First-principles data

Q: What does RPBE give for a B–vacancy defect pair (B_{Si}–V_{Si}) in fluorite-type nickel disilicide (in the lowest form on its migration path) (remark: not checked against measurements)?
A: The lowest eigenvalue of the elastic dipole tensor (positive for lattice expansion) is -17.7 eV, the P2, elastic dipole tensor eigenvalue with P1 ≤ P2 ≤ P3 (positive for expansion) is -17.5 eV and the P1 (elastic dipole principal values ordered P1 ≥ P2 ≥ P3, positive for dilatation of the crystal) is -16.9 eV.